Calculated properties

| Formula | Method | Log10 of the forward rate constant in s⁻¹ (200 °C) | Log10 of the forward rate constant in s⁻¹ (300 °C) | Log10 of the forward rate constant in s⁻¹ (400 °C) | Log10 of the backward rate constant in s⁻¹ (300 °C, per site at unit coverages) |
|---|---|---|---|---|---|
| the reaction CCHO* → HCO* + C* on Ir(111) | harmonic transition-state theory on RPBE//rev-vdW-DF2 | 1.5 | 3.3 | 4.5 | 5.8 |